Calculated properties

We ran DFT-PBEsol on CoNiCu2 in Imm2 and found that its energy of formation is 0.11 eV per atom.